Simulation summary

crystal; space group; system; method; remark; result
β-cristobalite SiO2; I-42d, no. 122; under biaxial strain of +2.4% in the (100) plane, other dimensions fixed; PBEsol; doubtful: two programs disagree under PBEsol; harmonic mean of the directional hole effective masses 3.263 mₑ
TaW5Nb; Fmm2, no. 42; -; HSE06; -; heat of formation -0.1 eV per atom
Ga2AlP3; Cm, no. 8; pressure: 2 GPa; r2SCAN; -; V/N 20 Å3/atom
Sr4N2HCl; R-3m, no. 166; -; evGW0@r2SCAN; -; computed E_gap 3.0 eV
Nb4Co3Ni3Ti2; Pm; -; HSE06; -; heat of formation 0.0 eV per atom
Fe3Mn2Ni5; P3m1, no. 156; -; MACE-MPA-0 (machine-learned potential); -; lowest zone-centre optic mode frequency (negative when imaginary) 42.45 cm⁻¹
Co2Pt3Pd2; C2/m, no. 12; ferromagnetically ordered; WC; -; "average DOS within approximately ±0.4 eV of the Fermi level 1.152 states/eV per atom; spin polarization ratio near the Fermi energy -39.27 %; largest local spin magnetic moment μ_spin 2.016 μ_B"
PbIn2Te4; I422, no. 97; -; DSH; -; computed lowest direct bandgap 1.238 eV
FeAl5; P-62m, no. 189; AFM, alternating (10-11) planes; LDA; doubtful: it includes the strain energy of another functional's geometry; energy relative to the ferromagnetically initialized state -0.71 meV per Fe atom
VMo2TaS8; P3m1; -; r2SCAN-L; -; "average DOS within approximately ±0.4 eV of the Fermi level 0.228 states/eV per atom; spin polarization ratio near the Fermi energy -29.19 %; largest local spin magnetic moment μ_spin 0.952 μ_B"
Cu2CrCl6; R3, no. 146; with the lattice vectors of Cu2MoCl6; rev-vdW-DF2; -; computed E_gap 0.0 eV
ZrGeO4; I4_1/a, no. 88; -1% isotropic strain within the (001) plane; HSE06; doubtful; harmonic mean of the directional hole effective masses 1.415 mₑ
TiInCl6; R-3, no. 148; -; SevenNet-l3i5 (machine-learned potential); -; heat of formation -1.3 eV per atom
1T-TaS2; -; uniaxial strain ∥ [11-20]: -0.75%; rMS-RPBEl; -; "average DOS within approximately ±0.2 eV of the Fermi level 0.493 states/eV per atom; average vF 5.360 10⁵ m/s"
IrRh2Pt12; I4/m, no. 87; pressure: 10 GPa; r2SCAN; -; relative volume change -3.229 %
Mo2In2C; P63/mmc; -1% biaxial strain in the (0001) plane; BEEF-vdW; -; V/N 17 Å3/atom